A neutral Mn vacancy in Mn2N in P-31m (27-atom cell) was studied in HSE12s, where its net magnetic moment of the simulation cell (spin only) equals 58.33 Bohr magnetons and its largest atomic spin magnetic moment equals 3.505 Bohr magnetons.
Within HISS, Rh substituting for Co in HfCo4Ag in F-43m (1 in 16) is found to have a mean density of states in a window of roughly ±0.4 eV centred on E_F of 0.316 states/eV per atom, a spin polarisation of the electronic states near the Fermi level of -1.07 % and a largest atomic spin magnetic moment of 2.037 Bohr magnetons.
The (0001) surface of EuOF in R-3m (6.4 Å film) was studied in r2SCAN meta-GGA, where its net spin moment equals 2.00 μB/atom.
the (100) Ag1 Mg1 Rb1 Te2 surface in #119 (11.2 Å film) was studied in DFT-LDA, where its E_vac − E_CBM equals 3.44 eV.
Pb substituting for Mg in Ba4Mg3 in Cmmm (1 in 12) was studied in r2SCAN meta-GGA, where its energy of substitution equals -1.38 eV.
The (110) surface of BaMg3 in Fm-3m (5.5 Å film) was studied in vdW-DF-cx, where its E_vac − E_F equals 1.15 eV.
The (100) surface of SrRuRhSi2 in I-4m2 (8.3 Å film) was studied in DFT-LDA, where its mean density of states in a window of roughly ±0.2 eV centred on E_F equals 0.562 states/eV per atom.
A sheet of Cl2 Ge1 Y2 was studied in HSEsol, where its calculated largest gap near E_F equals 0.489 eV and its calculated E_LUMO − E_HOMO equals 0.489 eV.
The (100) surface of In5P3Sb2 in C2 (9.7 Å film) was studied in HISS+SOC, where its calculated lowest direct band-gap energy E_dir equals 1.720 eV.
Ti-site vanadium (site 2 of 5) in ordered Hf₀.₅Ti₂.₅N₂O₃ in #8 (1 in 15) was studied in r2SCAN+rVV10 (remark: doubtful), where its calculated largest gap near E_F equals 1.113 eV.
Within DFT (PBEsol), Ti_Sc in Cu1 Sc1 Se4 Zr1 in #74 (1 in 4) is found to have an energy of substitution of 1.30 eV.
Within DFT (PBEsol), the (100) surface of BeHg3S4 in I-42m (5.6 Å film) is found to have a valence band maximum below the vacuum level of 6.06 eV.
As1 Ba6 Br4 Cl2 Sb1 in #139 was studied in r2SCAN meta-GGA, where its electron effective mass equals 0.41 m_0.
Within DFT (PBEsol), the (001) Gd2 O5 Zr1 surface in #63 (5.4 Å film) is found to have a largest atomic spin magnetic moment of 6.769 Bohr magnetons.
Within HSE06 hybrid DFT, As substituting for Sn (site 1 of 3) in Ba2MgAg3Sn4 in C222 (1 in 12) is found to have an energy of substitution of 0.02 eV.
Within mTASK, the (100) O4 Sc1 Ta1 surface in #31 (7.8 Å film) is found to have an E_vac − E_CBM of 1.49 eV.
Within DFT (PBEsol), the (11-20) surface of AuCuSn2 in R-3 (3.7 Å film) is found to have an E_vac − E_F of 4.41 eV.
Within HSE06 hybrid DFT, Si substituting for Al (site 2 of 2) in Ga2Al3P5 in C2 (1 in 9) (remark: doubtful: it includes the strain energy of another functional's geometry) is found to have an energy of substitution of 2.21 eV.
Within rVV10, a sheet of O3 Te1 in #12 (2 layers) is found to have a cleavage energy of 0.32 J m-2.
Within r2SCAN+D3(BJ)-ATM+SOC, neutral Va_Si in Au1 Si1 Y1 in #194 (24-atom cell, from the pure elements) (remark: doubtful: it includes the strain energy of another functional's geometry) is found to have an E_f of 2.22 eV.
Within DFT-LDA, Se_O (6-fold site) in Ca2 Ga2 O5 in #46 (1 in 20) (remark: doubtful: it includes the strain energy of another functional's geometry) is found to have an energy of substitution of 5.92 eV.
Within r2SCAN meta-GGA, Ni7 Zn1 in #225 is found to have a lattice constant a of 7.005 Å.
the (100) Ba1 Ca1 Sb1 surface in #129 (12.3 Å film) was studied in r2SCAN meta-GGA, where its average nearest-neighbor distance equals 3.295 Å, its slab thickness between the outermost nuclei equals 11.41 Å and its shortest interatomic distance equals 3.133 Å.
Within HSE06 hybrid DFT, Al substituting for Zn (6-fold site) in ZrNiZn3 in P-1 (1 in 18) is found to have a mean density of states in a window of roughly ±0.4 eV centred on E_F of 0.422 states/eV per atom.
Within r2SCAN+D3(BJ), a sheet of Ge1 O6 Pd2 in #12 (2 layers) is found to have a valence band maximum below the vacuum level of 8.24 eV.
the (110) Pd1 Rh1 Y1 Zn1 surface in #216 (9.1 Å film) was studied in DFT-LDA, where its E_vac − E_F equals 3.35 eV.
A (001) film of Al1 Y1 (about 11 Å thick, with Si for the outermost Al) was studied in DFT-LDA, where its mean density of states in a window of roughly ±0.2 eV centred on E_F equals 0.896 states/eV per atom.
A sheet of Pt1 Se4 V1 was studied in HSEsol, where its calculated largest gap near E_F equals 1.220 eV, its calculated E_LUMO − E_HOMO equals 1.220 eV and its largest atomic spin magnetic moment equals 1.378 Bohr magnetons.
Within mBEEF, Sb_Mg (next to 3 Se and 1 Te) in Cd4 Mg2 Se3 Te3 in #8 (1 in 6) (remark: doubtful: it includes the strain energy of another functional's geometry) is found to have an energy of substitution of 3.69 eV.
The (11-20) surface of Ba4Zn2In in R-3m (8.6 Å film) was studied in r2SCAN+SOC (remark: doubtful: it includes the strain energy of another functional's geometry), where its surface energy equals 0.43 J m-2.
The (001) surface of Ag2Te3 in Immm (9.9 Å film) was studied in MS-B86bl (remark: doubtful), where its mean density of states in a window of roughly ±0.2 eV centred on E_F equals 0.220 states/eV per atom.
Neutral Fe_Ti in Co5 Fe2 Ti1 in #139 (32-atom cell, from the pure elements) was studied in DFT (PBEsol) (remark: doubtful), where its E_f equals 1.16 eV.